Formula & Space group & Case & Functional & Result \\
\hline
tetragonal Y$_2$Co$_4$Si$_3$P & P4mm & spins alternating (001) planes & HSE06 & magnetic moment per atom 0.15 μ_B/atom \\
orthorhombic intermetallic ZrSc$_2$Ti$_3$Sn$_3$ & Amm2 & - & optB88-vdW & DOS near E$_F$ (about ±0.2 eV) 1.281 states/eV per atom \\
orthorhombic intermetallic BaAu$_2$ & Imma & on the lattice of BaHg2 & HSE06 & computed energy band gap 0.00 eV \\
CuInSbSe4 & Imma & - & PBEsol & volume per atom 24.1 Å^3/atom \\